Calculated properties

crystal & space group & system & lab value & functional & remark & calculated band gap in the cell [eV] \\
\hline
tetragonal Mg$_{8}$Bi$_{2}$Te$_{5}$ & I$\bar{4}$m2, No. 119 & - & - & HSE06, with r2SCAN's spin-orbit correction & - & 1.03 \\
monoclinic SnPb$_{5}$O$_{8}$ & P2/m, No. 10 & light: 450, lifetime: 1, gap: G0W0, bands: semilocal & - & G0W0 from r2SCAN, with r2SCAN's spin-orbit correction & - & 2.88 \\
tetragonal BeCd$_{3}$Te$_{4}$ & I$\bar{4}$2m, No. 121 & light: lamp, lifetime: 1, gap: HSE06, bands: semilocal & - & HSE06, with r2SCAN's spin-orbit correction & - & 1.73 \\
triclinic SiAsS & P$\bar{1}$, No. 2 & - & - & HSE06, with r2SCAN's spin-orbit correction & - & 1.94 \\
In3Al5As8 & C2 & - & - & HSE06, with r2SCAN's spin-orbit correction & - & 1.76 \\
HgZnS2 & I-42d & light: 638, lifetime: 1, gap: HSE06, bands: semilocal & - & HSE06, with r2SCAN's spin-orbit correction & - & 1.65 \\
AgZn2InSe4 & I-42m & light: sun, lifetime: 1, gap: HSE06, bands: hse06 & - & HSE06, with r2SCAN's spin-orbit correction & - & 1.44 \\
rhombohedral Cu$_{3}$K$_{3}$P$_{2}$ & R$\bar{3}$m, No. 166 & light: 638, lifetime: 1, gap: HSE06, bands: semilocal, shift: -0.3 & - & HSE06, with a shift set by hand & with an input set by hand & 1.80 \\
orthorhombic Sn$_{3}$Mg$_{5}$Ge$_{2}$P$_{10}$ & Pna2$_{1}$, No. 33 & - & - & HSE06, with r2SCAN's spin-orbit correction & - & 2.15 \\
crocoite (lead(II) chromate) & - & light: 405, lifetime: 1, gap: G0W0, bands: semilocal & band gap = 2.3 eV & G0W0 from r2SCAN, with r2SCAN's spin-orbit correction & - & 3.28 \\
TeSe5 & C2 & - & - & HSE06, with r2SCAN's spin-orbit correction & - & 1.30 \\
monoclinic In$_{4}$Cd$_{3}$Se$_{9}$ & C2, No. 5 & light: sun, lifetime: 1, gap: HSE06, bands: semilocal & - & HSE06, with r2SCAN's spin-orbit correction & - & 1.57 \\